MgZr2Pd2 in P4/mbm | DFT-r2SCAN | shear modulus: 42.3 GPa | Young's modulus: 114 GPa | Poisson ratio: 0.35 | density: 7.20 g/cm³ | hydrostatic bulk modulus: 123 GPa | universal anisotropy index: 0.41
MgPdPt4Sb in P4/mmm | DFT-r2SCAN | shear modulus: 68.6 GPa | Young's modulus: 182 GPa | Poisson ratio: 0.33 | density: 14.5 g/cm³ | hydrostatic bulk modulus: 180 GPa | universal anisotropy index: 0.49
Ca2Cu2Al3 in C2/m | DFT-r2SCAN | shear modulus: 43.3 GPa | Young's modulus: 106 GPa | Poisson ratio: 0.22 | density: 3.49 g/cm³ | hydrostatic bulk modulus: 62.0 GPa | universal anisotropy index: 0.53
CuMn3Cr8S16 in R3m | DFT-r2SCAN | shear modulus: 33.7 GPa | Young's modulus: 90.0 GPa | Poisson ratio: 0.34 | density: 3.78 g/cm³ | hydrostatic bulk modulus: 91.8 GPa | universal anisotropy index: 0.09
Cu2InF8 in C2/m | DFT-r2SCAN | shear modulus: 31.1 GPa | Young's modulus: 82.5 GPa | Poisson ratio: 0.33 | density: 4.90 g/cm³ | hydrostatic bulk modulus: 75.5 GPa | universal anisotropy index: 1.7
Ta5NbRu6 in Immm | DFT-r2SCAN | shear modulus: 94.4 GPa | Young's modulus: 253 GPa | Poisson ratio: 0.34 | density: 14.1 g/cm³ | hydrostatic bulk modulus: 265 GPa | universal anisotropy index: 0.15
K4Ti4OI12 in Cm | r2SCAN+U+rVV10 | shear modulus: 5.3 GPa | Young's modulus: 14.3 GPa | Poisson ratio: 0.36 | density: 4.15 g/cm³ | hydrostatic bulk modulus: 16.7 GPa | universal anisotropy index: 3.9
Pd3AgSb in P21/m | DFT-r2SCAN | shear modulus: 22.8 GPa | Young's modulus: 64.8 GPa | Poisson ratio: 0.42 | density: 11 g/cm³ | hydrostatic bulk modulus: 129 GPa | universal anisotropy index: 3.3